First-principles data

A surface Ti atom (bonded to 5 N, and to Cl of the adsorbate; 0.1 Å above the adsorbate-free surface's top heavy atom) beside the adsorbed product of the step BCl3 → BCl2* + Cl* on bare TiN(100) (coverage 0.86 per nm²) was studied in r²SCAN on r²SCAN+rVV10 geometries (remark: the product may have lower forms), where its Bader atomic charge q(Ti) in the electronic ground state equals 1.93 e and its atoms-in-molecules (AIM) charge on Ti with the core vacancy present and its charge counted equals 1.55 e.

An In atom (bonded to 5 O; 3.90 Å from the defect) at an O vacancy (charge 0; the missing O was bonded to 2 In and 1 Ga; nearest metals Ga at 1.4 Å, In at 2.1 Å, In at 2.5 Å, Ga at 2.9 Å and Ga at 3.3 Å) in amorphous In-Ga oxide (In:Ga = 1:2) was studied in LAK on r²SCAN geometries (remark: such values missed their lab check, which had only other elements; a learned potential made the glass; the sign means little, as η is near 1), where its ¹¹⁵In quadrupolar coupling constant C_Q equals -177 MHz.

Within PBE0-D3(BJ)//ωB97X-D3(BJ), the reactant complex of the gas-phase protolysis TaH3Cp2 + CH3SH → TaH3(CH3S)Cp + CpH (S = 0) (remark: not checked against measurements) is found to have a relative enthalpy at 298 K (vs. separated reactants) of -17.7 kJ/mol.

Within DD-PBE0 on HSE06 geometries, the S_N–Si_Al center in wurtzite aluminum nitride (P63mc) (charge +1, spin 1/2, about Cs symmetry, nucleus: Si with 3 N at 1.77 to 1.78 Å and 1 S at 2.30 Å, part of the defect and with the most spin) (remark: the isotropic part lacks core polarization) is found to have a ²⁹Si isotropic hf coupling (Axx + Ayy + Azz)/3 of -291 MHz and an anisotropic part b of the silicon-29 hyperfine interaction (where A∥ = a + 2b) of -44.4 MHz.

Within rev-vdW-DF2, the band of the antisymmetric deformation of CH3 bonded to C (mixed with the antisymmetric deformation of CH3 bonded to N; 12 modes per cell) at the reacting site after the step N-H* + Mo(NtBu)2(NMe2)2 → N-Mo(NtBu)2(NMe2)* + HNMe2 on β-Si3N4(0001) with surface densities of 6.0 nm⁻² for NH2 and 6.0 nm⁻² for NH (cell area 1.5 nm²) (remark: not checked against measurements; the product may have lower forms) is found to have an integrated IR absorption intensity per cell, polarised along the surface normal of 7.2 km/mol.

The band of the antisymmetric Si-Cl stretch of Cl bonded to Si (2 modes per cell) at the reacting site after the step SiHCl3(g) → SiCl3* + H* (at the two atoms of one dimer (bare Ge and bare Ge)) on silicon (001) (clean, 2x1 reconstruction) (cell area 2.4 nm²) was studied in r²SCAN+rVV10 (remark: the product may have lower forms), where its average bond length for the stretching mode equals 2.045 Å and its Cartesian spring constant between the bonded atoms along the internuclear axis equals 14.7 eV/Å².

Within optB88-vdW//rev-vdW-DF2, the elementary step Ni(PF3)4* → Ni(PF3)3* + PF3* on NiSi(111) (Ni/Si termination) precovered with 2.6 H per nm² (surface cell area 1.54 nm²) (remark: the same calculation in rev-vdW-DF2 missed its lab check on clean surfaces' barriers; the clean surface was searched harder than the layer) is found to have a ΔEa,app (covered − clean), with gas-phase reference states of 0.23 eV.

An ordered monolayer of the thiol C12H10S (R-SH → RS* + H*, R = biphenyl-4-yl, H* on a surface anion) on bare rutile TiO2(110) was studied in optB88-vdW on rev-vdW-DF2 geometries (remark: not checked against measurements; sensitive to the slab's thickness; a small difference, which magnifies errors; at one density or more, not every molecule is bonded to the surface; at one density or more, protons moved, so the layer isn't quite the equation's product), where its reaction energy ΔEr per molecule inserted into the monolayer (from 3.49 to 5.23 molecules/nm², negative if downhill) equals -0.9 eV.

Within r²SCAN+rVV10, the reaction Zr-O + HCl → Zr-Cl + H-O of one molecule with one Zr-O bond in non-crystalline Zr2Al2O7 (one representative site: d(Zr–O) = 2.32 Å, attacked Zr neighbors 8 O, leaving O neighbors 2 Al + 2 Zr, ∠Zr–O–X = 95°, 97°, 107° from this bond) (remark: this method missed its lab check on reaction energies; a learned potential made the glass; other bonds change too; the search is unsure in glasses with a metal; the molecule falls apart with no barrier; the attacked bond doesn't fully break) is found to have a G(products) − G(reactants) at 25 °C with each gas at 1 bar of 2.53 eV, a G(products) − G(reactants) at 400 °C with each gas at 1 bar of 3.17 eV and a G(products) − G(reactants) at 900 °C with each gas at 1 bar of 4.02 eV.

Within PBEsol at r²SCAN's lattice, the complex formed by P substituting for C and vanadium substituting for Si in 4H-silicon carbide (4H polytype, charge +2, C3v symmetry, atom: the defect's P, with 3 Si and 1 V as neighbours) is found to have an Einstein frequency along the stiffest axis (all other atoms fixed) of 429 1/cm.

Ru substituting for Si at the coherent interface of C54 TiSi2(001) with O-terminated α-quartz SiO2(0001) (one solute atom per 0.59 nm², matched at 1:1 surface cells, rotated by 0.1°, SiO2 strained by -2.9% and -3.4%, with a the shortest axis and c the longest) was studied in DFT-r2SCAN (remark: not checked against measurements; an idealized interface, with no sites tried inside the SiO2), where its segregation energy at the most stable site, relative to a substitutional site in bulk TiSi2 (negative = favorable segregation) equals -1.96 eV.

The As_Ge–Si_Ge center in germanium-I (at the measured lattice, charge +1, C3v symmetry, local vibrational mode: the highest of 2, 2-fold degenerate) was studied in DFT-r2SCAN, where its isotopic shift Δν in the harmonic approximation (³⁰Si relative to ²⁸Si at the Si atom of the defect) equals -10.3 1/cm.

Within DFT-r2SCAN, an O atom (bonded to 1 In and 3 Ga; to 1 In and 2 Ga without the defect; 3.66 Å from the defect) at an O vacancy holding one H (charge +1; as H on metal; the missing O was bonded to 4 Ga; nearest metals Ga at 1.9 Å, Ga at 2.2 Å, Ga at 2.3 Å, Ga at 2.5 Å and Ga at 3.3 Å) in non-crystalline In-Ga oxide of metal composition In:Ga = 1:5 (remark: not checked against measurements; a learned potential made the glass; without the cell's charged background, about 0.2 eV higher per unit of positive charge; with the core hole its sign may differ) is found to have an O 1s binding energy shift in the initial-state approximation, relative to the O mean in the pristine film of -0.17 eV and an O 1s binding energy shift without final-state effects, relative to the same atom in the absence of the defect of 0.29 eV.

Al-doped α-Ga2O3 (R-3c) with 3.12% of the Ga sites substituted (1.3×10²¹ cm⁻³) (periodically repeated neutral dopants, lattice constants fixed at the undoped r2SCAN values, no SOC) was studied in DFT-r2SCAN (remark: not checked against measurements), where its conduction electron group velocity as a fraction of the undoped band's at the filling level for one electron per dopant atom, corrected for folding by the dopant superlattice equals 0.99, its unfolded conduction-band spectral weight at the Fermi level expected for one electron per dopant equals 99 %, its Al character of the conduction band at the Fermi level corresponding to one electron per dopant equals 0.4 % and its CB weight on replaced host atom (undoped, at EF for n = N_dopant) equals 1.6 %.

the reaction SiH2I2* → SiHI2* + H* on Si-terminated IrSi(011) (axes b < a < c) precovered with 2.5 CH2CHCH2 per nm² (1.57 nm² cell) was studied in rev-vdW-DF2 (remark: this method missed its lab check on clean surfaces' barriers), where its ETS relative to the gas-phase reactant equals -0.18 eV.

Within DFT-r2SCAN, substitutional Fe on an Ga site near the amorphous Al2O3/amorphous InGaZnO4 interface (site in the amorphous InGaZnO4 film, 0.4 Å off interface 2, CN = 5 (O)) (remark: one site in one model; shallow levels aren't counted) is found to have a q(EF = E_VBM), a-InGaZnO4 of 1 e and a stable charge state at the CBM of amorphous InGaZnO4 of 0.00 e.

Within HSE06-D3(BJ)//r²SCAN+rVV10, the etch step (*Si)GeCl3 + Cl2(g) → *SiCl + GeCl4(g) (Cl2 breaking the last Ge-Si back bond; once the site has reacted with 2 Cl2) on Cl/Si0.5Ge0.5(100)-(2×1) at a coverage of one Cl on each dimer atom (at the Ge that starts bonded to Cl at 2.18, Cl at 2.18, Cl at 2.19, Cl at 2.77 and Si at 2.53 Å, whose 2.53 Å bond breaks, 1.22 nm² cell) (remark: includes the strain of a crowded layer; its k-points omit Γ, so the gap may be too wide; one random arrangement of the alloy) is found to have a computed band gap of the thin slab before the reaction step, including surface states of 1.97 eV, a slab valence band maximum (VBM) including surface states, relative to vacuum, before reaction of -6.83 eV and a slab LUMO energy vs. vacuum before the reaction step of -4.86 eV.

Within HSE06 + one-dimensional multiphonon theory, O_i in A-lanthanum oxide (total spin moment of 1 μB in the -1 charge state and 0 μB in the -2 charge state) (remark: one charge is never the lowest (negative U); the carrier changes its orbital on the way; the host also self-traps holes; from an extrapolated curve; near or past the s-wave limit, so it only shows fast capture; depends on where the coupling is taken; such values missed their lab check badly, and real capture can be far faster) is found to have a hole-capture cross section of the -2 charge state at room temperature, direct multiphonon process of 1.9e-14 cm², a hole-capture cross section of the -2 charge state at 150 K, direct multiphonon process of 2.7e-14 cm², a hole-capture cross section of the -2 charge state at 450 K, direct multiphonon process of 1.5e-14 cm², a Cp (300 K, direct multiphonon capture, defect charge q = -2 before capture) of 1.5e-07 cm³/s and a thermal activation energy of σp near 300 K, hole capture by the defect in charge state -2 of -0.01 eV.

Within DFT-HSE06, Bi_Ga in β-gallium oxide (C2/m) (Ga site in a shell of 6 O, mean radius 2.00 Å, charge states +1 and 0 with net moments of 1 μB and 0 μB respectively) (remark: such values missed their lab check) is found to have a relaxation energy in charge state +1, from the equilibrium geometry of charge state 0 of 0.95 eV, a Huang–Rhys factor S for relaxation in charge state +1 from the geometry of charge state 0 of 19, an accepting-mode phonon energy ħΩ for charge state +1, along the +1/0 configuration coordinate of 41 meV, a relaxation energy in charge state 0, from the equilibrium geometry of charge state +1 of 1.01 eV, a Huang–Rhys factor S for relaxation in charge state 0 from the geometry of charge state +1 of 21 and an accepting-mode phonon energy ħΩ for charge state 0, along the +1/0 configuration coordinate of 41 meV.

the gas-phase dissociation PH(NEtMe)2 → P(NEtMe)2 + H was studied in r²SCAN-D4//ωB97X-D3(BJ) (remark: not checked against measurements), where its BDE at 0 K equals 3.06 eV.

Within DFT-r2SCAN, interstitial oxygen near the HfO2/Si(001) heterointerface (0.7 Å into the Si from interface 1, the upper (001) face of Si against HfO2, bonded to 2 Si at charge 0, bonded to 1 Hf + 2 Si at charge -2) (remark: one site in one model; a metastable level in HSE06; not converged with the cell's size; the same calculation in HSE06 missed its lab check) is found to have an E(-1/-2) − EV, with EV of Si of 0.32 eV.

Within HSE06 ΔSCF on r²SCAN+rVV10 geometries, a surface Zn atom (bonded to 4 O; 1.3 Å below the adsorbate-free surface's top heavy atom; one of 3 alike) beside reacted HCOOH (split into OH (on Zn) and CHO (on O and Zn)) on hydroxyl-terminated wurtzite ZnO(0001) with bridging OH at a surface density of 5.6 nm⁻² (surface coverage 0.92 nm⁻²) (remark: the slab has an unscreened polarization field; the slab's own field lowers the top's lines by roughly 0.2 eV against the substrate's; other products may be lower) is found to have a XPS chemical shift of Zn 2p3/2 from the substrate component of 0.51 eV.

Within HISS, oxygen interstitial close to the SiO2/Si3N4 interface (d = 1.5 Å from interface 2 into the a-Si3N4, q = +2: bonded to 3 Si, q = -2: bonded to 2 Si, Fermi level at the valence-band maximum of amorphous Si3N4, relative to O2 molecules) (remark: one site in one model; not checked against measurements) is found to have a formation energy (q = 0) of -0.29 eV.

Y_Zn in indium gallium zinc oxide (R3m) (ordered host, 1×10²⁰ defects per cm³ in charge state +1, excluding free-carrier scattering) was studied in r²SCAN + T-matrix and Boltzmann transport (remark: this method missed its lab check on dopants that give free carriers; the defect's scattering is probably a little low; the real, disordered material conducts heat much less well), where its defect contribution to the mean phonon scattering rate at 0.5 THz equals 0.061 ns⁻¹, its defect contribution to the mean phonon scattering rate at 1 THz equals 1.1 ns⁻¹ and its defect contribution to the mean phonon scattering rate at 1.5 THz equals 10 ns⁻¹.